Simulation summary

a-InGaZnO4 model prepared by cooling at 270 K/ps, O atom (bonded to 2 In, 1 Ga and 1 Zn; 2.64 Å from the defect) at interstitial H (charge +1; as a hydroxyl; nearest metals Zn at 2.6 Å, Ga at 2.7 Å, In at 2.7 Å, Zn at 2.7 Å and Zn at 2.8 Å) by r2SCAN meta-GGA (remark: such values missed their lab check; a learned potential made the glass; the sign means little, as η is near 1) => oxygen-17 quadrupolar coupling C_Q -0.72 MHz, EFG asymmetry parameter η 0.99
Si(100)-(2×1) with the dangling bond of each dimer atom saturated by H, band of the bend of CH bonded to two C and Ru (the 5th highest in wavenumber of 6 such; 2 modes per cell) at the reacting site after the step Si-H* + RuCp2 → Si-Ru(C5H5)* + CpH, 1.2 nm² surface cell by r2SCAN+rVV10 (remark: the product may have lower forms) => intensity-weighted ⟨ν̃_harm⟩ 913 cm⁻¹
SiN adsorbed on Rh(211) by RPBE//rev-vdW-DF2 (remark: the same calculation in rev-vdW-DF2 missed its lab check) => formation energy relative to NH3(g), SiH4(g) and H2(g) -0.91 eV
4H-SiC (P63mc), Pt on Si's site, on the 2b site with 4 C neighbours at a mean 1.89 Å by DD-RSH-CAM => zero-phonon transition energy for hole capture by the q = -1 defect 1.80 eV, d_FC (hole capture, initial charge state -1) 0.29 eV, average vibrational quantum for hole capture by a center of charge -1 89 meV, lower limit of the Huang-Rhys parameter for hole capture at q = -1 3.3, classical NMP hole-capture barrier (initial charge state -1) 1.96 eV, emission maximum assuming radiative hole capture by a center of charge -1 1.51 eV
GaN(0001), with three F for every four top Ga atoms, reaction Ga* + F* + Al(CH3)3(g) → Ga(CH3)* + AlF(CH3)2(g) at a top Ga atom (originally bonded to 3 N and 3 F), 1.40 nm² supercell by rev-vdW-DF2//r2SCAN+rVV10 (remark: not checked against measurements; the polar slab has an unscreened field) => reaction energy of ligand uptake -1.22 eV
gas-phase dissociative ionization e⁻ + AlCl2(Me-amd) → AlCl2 + Me-amd⁺ (rearranged) + 2 e⁻, Me-amd: N,N'-dimethylacetamidinato by PBE0-D3(BJ)//ωB97X-D3(BJ) (remark: not checked against measurements) => thermochemical threshold at 0 K 13.35 eV
gas-phase dissociative electron attachment e⁻ + TiCpF3 → TiCpF2 + F⁻ by ωB97M-V//ωB97X-D3(BJ) (remark: not checked against measurements) => thermochemical threshold at 0 K 1.83 eV
HfF4 surface with (100) orientation, reaction Hf(OCH3)* + 3 F* → Hf vacancy + HfF3(OCH3)(g) at a top Hf atom (originally bonded to 6 F), 1.52 nm² supercell by HSE06-D3(BJ)//r2SCAN+rVV10 (remark: not checked against measurements) => etch product desorption energy 3.64 eV
surface reaction CH2N_ads → HCN_ads + H_ads on single-crystal Mo(321) by rev-vdW-DF2 (remark: not checked against measurements) => energy of reaction with all species adsorbed separately -0.39 eV
reaction GeClI(g) + e⁻ → GeCl⁻(g) + I(g) by ωB97M-V//ωB97X-D3(BJ) (remark: not checked against measurements) => thermochemical threshold at 0 K 1.42 eV
a-Al2O3 (7.2 OH/nm²), MoO2Cl2 adsorbed on a full inhibitor layer of benzotriazole (bound by benzotriazole + OH* → C6H4N3* + H2O; 3.6 per nm²), surface cell area 1.11 nm² by transition-state theory on optB88-vdW//r2SCAN+rVV10 (remark: not checked against measurements; one patch of a glass that a learned potential made; the slab has a lower form; with estimated vibrations) => 250 °C rate constant for desorption as the intact molecule, as log10(k/s⁻¹) 12.0, 400 °C rate constant for desorption as the intact molecule, as log10(k/s⁻¹) 13.0
clean Ru(0001) surface, bis(ethylcyclopentadienyl)ruthenium adsorbed on a full inhibitor layer of methanesulfonic acid (bound by MeSO3H → CH3SO3* + ½ H2; 5.7 per nm²), less one molecule per cell,, surface cell area 1.57 nm² by transition-state theory on optB88-vdW//r2SCAN+rVV10 (remark: not checked against measurements; with estimated vibrations) => molecular desorption activation energy from the local Arrhenius slope at 250 °C 0.90 eV, 150 °C rate constant for desorption as the intact molecule, as log10(k/s⁻¹) 7.5, 250 °C rate constant for desorption as the intact molecule, as log10(k/s⁻¹) 9.6, 350 °C rate constant for desorption as the intact molecule, as log10(k/s⁻¹) 11.0
trimolybdenum silicide (Mo3Si) (No. 223), Cu(Si) center by r2SCAN meta-GGA => Ω_rel (supercell size: 216 sites) -0.2 Å^3, shortest defect–Mo distance 2.73 Å, Bader net charge of the copper atom forming the defect -0.48 e
MgO (Fm-3m), P on O's site, in its lowest form at each charge by DD-r2SCAN (remark: not checked against measurements) => relaxation volume of the defect with charge 0 20.5 Å^3
asymmetric 21.8° grain boundary (1 -5 3)/(1 -17 5) (Σ21) in CsCl-type RuAl by PBEsol + Landauer transport (remark: the same calculation in r2SCAN missed its lab check on pure metals' clean boundaries; a lower structure may exist; a form of nearly equal energy has another resistance) => resistance-area product 1.32 fΩ m², mean electron reflection probability for incidence from the (1 -5 3) grain 64.4 %, mean electron reflection probability for incidence from the (1 -17 5) grain 63.0 %, areal Landauer conductance 0.4825 ×10¹⁵ S/m²
one chromium atom on free-standing monolayer 1H-WSe2 with one tungsten vacancy, adsorbed state for incidence from below by r2SCAN+rVV10 => net atomic charge of Cr from Bader analysis 1.07 e, atomic moment of chromium by Hirshfeld analysis 1.57 μB, total magnetic moment 0 μB, d_min(Cr–Se) 2.46 Å
ferroelectric orthorhombic (Pca2_1) Hf0.5Zr0.5O2(001) sandwiched between short-circuited Si-terminated CoSi2(001) electrodes, abrupt-interface monodomain model, ordered alloy, film thickness of 16 cation sheets, CoSi2 in the fluorite structure epitaxially strained to the film, P vs. cubic fluorite by TASK on r2SCAN+rVV10 geometries (remark: not checked against measurements; the electrode is strained by up to 5.1%) => through-thickness electric field in the film (positive along P, negative against it) 0.0 MV/cm
[Ni(C2H3N3)(H2O)5]²⁺ in aqueous solution, octahedral, triplet, ligand bound by 1 ring N, protonated at ring N; ligand, in any protonation state: 1,2,3-triazole by B3LYP-D4/C-PCM with no outer waters (remark: a structure keeps a stray imaginary mode) => harmonic wavenumber of the highest-frequency mode 3822 cm⁻¹
NH2/NH-terminated amorphous Si3N4 (4.3 NH2/nm², 4.3 NH/nm²), reaction [C5H7O2]* + RuO4 → [C5H7O2]O2RuO2* at a full inhibitor layer of acetylacetone (enol) (bound by Hacac + NH2* → C5H7O2* + NH3; 3.4 per nm²), less one molecule per cell,, surface cell area 1.16 nm² by HSE06-D3(BJ)//r2SCAN+rVV10 (remark: not checked against measurements; its edge-sharing tetrahedra may be unusually reactive; one patch of a glass that a learned potential made; the slab has a lower form) => energy change of reaction from isolated reactants to adsorbed products -2.46 eV
polar orthorhombic (Pca21) ZrO2 with Al on 3.12% of the cation sites, Gd on 3.12% of the cation sites and compensating vacancies on 1.56% of the O sites, stress-free, one quasi-random Zr30AlGdO63 cell by r2SCAN+rVV10 => mean atomic charge of Al from Bader analysis 2.58 e, mean atomic charge of Zr from Bader analysis 2.69 e, mean atomic charge of Gd from Bader analysis 2.21 e, mean atomic charge of O from Bader analysis -1.36 e
reaction CoH(CO)2(g) + e⁻ → Co(CO)2⁻(g) + H(g) by ωB97M-V//ωB97X-D3(BJ) (remark: not checked against measurements; a ground state's spin is unsure; spin-contaminated) => thermochemical threshold at 0 K 1.55 eV
wurtzite GaN with Zn on 4.17% of the cation sites and Nb on 2.08% of the cation sites, stress-free, one quasi-random Ga45Zn2NbN48 cell by DFT-LDA (remark: not checked against measurements) => basal-plane static dielectric constant at fixed strain 10.16, static k value along c at fixed strain 11.39
HfAl3 (No. 139), O(i) center, D0₂₂ phase by LAK + defect scattering theory (remark: not checked against measurements; another form has nearly the same energy) => orientationally averaged specific residual resistivity (dilute limit) 20.7 μΩ cm per at.%
clean Ir(111) surface, C atom (in C8H13Pt; bonded to 3 H and Pt; one of 2 alike) of the adsorbed product of the step Pt(MeCp)Me3 → Pt(MeCp)Me2* + Me*, 0.98 nm⁻² coverage by RPBE ΔSCF on r2SCAN+rVV10 geometries (remark: not checked against measurements; the product may have lower forms) => C 1s CLS vs. C bonded to 3 H and Pt in gaseous (CH3C5H4)Pt(CH3)3, aligned to the vacuum level by adding the adsorbate-free slab's work function -0.83 eV
zirconia (ZrO2) (No. 29), Cr(Zr) center by r2SCAN with HSE06 band edges (remark: such peaks were too low in GaN; this method missed its lab check on levels) => emission maximum assuming radiative electron capture by a center of charge 0 2.24 eV
InMe3 adsorbed on fluorinated monoclinic HfO2(001), with 7.6 bridging F per nm², 0.95 intact molecules per nm² by r2SCAN+rVV10 (remark: one of several forms of this termination; the surface is metastable, as it has a lower form) => surface preparation energy (distortion to the adsorption geometry) 0.60 eV, distortion energy of the adsorbate, E_dist,ads 0.98 eV, interaction energy of adsorbate and substrate frozen in their adsorbed geometries -2.81 eV, nonlocal dispersion contribution to the adsorption energy -0.45 eV
α-cristobalite SiO2(101) with 4.9 single silanols per nm², band of the O-C stretch of CH3 bonded to O (mixed with the skeletal bend at Hf bonded to five O; the 3rd highest in wavenumber of 3 such; one mode per cell) at the reacting site after the step O-H* + Hf(OMe)4 → O-Hf(OMe)3* + MeOH, 1.6 nm² cell by r2SCAN+rVV10 (remark: not checked against measurements; the product may have lower forms) => infrared band strength per cell for out-of-plane polarisation 9.5 km/mol
Ta2O5 (amorphous), one H2 molecule by r2SCAN on r2SCAN+rVV10 geometries (remark: not checked against measurements; a learned potential made the glass) => solution energy E_sol at the lowest-energy site (gas-phase reference, negative = bound, median over 5 simulation cells) 0.03 eV
amorphous oxide with a metal composition of In:Ga:Zn = 3:2:1, Zn atom (neighbours O at 2.00, 2.02, 2.02, 2.08 and 2.25 Å; nearest metal Zn at 2.97 Å; 2.31 Å from the defect) at interstitial H (charge 0; as H on metal; nearest metals Zn at 1.7 Å, Zn at 2.3 Å, Ga at 2.9 Å, Ga at 3.2 Å and Ga at 3.3 Å) by LAK on r2SCAN geometries (remark: a learned potential made the glass; the structure isn't a minimum in HSE06; the isotropic part lacks core polarization; this form is never the stable one in HSE06) => ⁶⁷Zn Fermi contact coupling constant -8.9 MHz, ⁶⁷Zn hyperfine coupling A_xx (smallest-magnitude principal value) -5.8 MHz, principal value of A(⁶⁷Zn) with the second-largest magnitude -10.2 MHz, largest-magnitude principal component of the zinc-67 hyperfine interaction -10.6 MHz
Si–Si bond rupture in aqueous medium with F⁻ as the etching species (silicon represented by the cluster SiH2F–SiH3), associative pathway, 3 additional explicit waters, etchant concentration 1 mol/L by PBE0-D3(BJ)/SMD//B3LYP-D4 (remark: this method missed its lab check) => Gibbs energy ΔG of the post-reactive complex relative to the reactants at infinite separation (25 °C) -82.7 kJ/mol
gaseous WCpH, name: (cyclopentadienyl)hydridotungsten by ωB97M-V//ωB97X-D3(BJ) (remark: not checked against measurements) => vertical ionisation energy (VIE) 6.47 eV, AIE 6.31 eV, vertical EA 0.71 eV, adiabatic electron affinity (AEA) 0.77 eV, vertical detachment energy of the anion 0.75 eV
an isolated pair of neutral Se and Au atoms, lowest electronic state found, relative to the separate atoms by scalar-relativistic Hartree-Fock (remark: not checked against measurements) => interatomic potential energy U(r) at r = 1.4 Å 34.87 eV, interatomic potential energy U(r) at r = 1.5 Å 21.82 eV, interatomic potential energy U(r) at r = 1.6 Å 13.37 eV, interatomic potential energy U(r) at r = 1.8 Å 4.354 eV, interatomic potential energy U(r) at r = 2 Å 0.678 eV, interatomic potential energy U(r) at r = 2.2 Å -0.661 eV